First-principles data

crystal & symmetry & system & theory & remark & computed bandgap [eV] \\
\hline
C10H6Br6N2O2 & P-1 & - & DD-PBE0 & - & 4.1 \\
Ga7AlSe5S3 & P3m1 & (0001) biaxial strain, ε = +2.25% & HSE06+D3 & - & 1.7 \\
CrGaB2O6 & R-3 & +0.75% uniaxial strain along [0001] & PBEsol+DMFT & - & 3.8 \\
TiCo2Sn & P4/mmm & (001) biaxial strain, ε = +0.5% & HSE06 & doubtful & 0.0 \\
BaMgSeSO8 & R3 & under 5 GPa & HSE06 & - & 6.6 \\
AlSeF & P-1 & in the AlTeF lattice & rev-vdW-DF2 & - & 2.5 \\
Co7Ni2Cu & P3m1 & - & r²SCAN & - & 0.0 \\
rutile tungsten(IV) oxide & - & +1% (100) biaxial strain, out-of-plane dimension fixed & HSE06 & - & 0.0 \\
Sc4Se3Te3 & R-3m & (0001) biaxial strain, ε = -1.5% & rev-vdW-DF2 & - & 0.0 \\
Hg2Zn3Se4Te & R3m & under 2 GPa & HSE06 & - & 0.8 \\
TiSi4C5 & R3m & - & PBEsol & - & 1.1 \\
Sn3SeTe2 & I4/mmm & under 4 GPa & HSE06 & - & 0.0 \\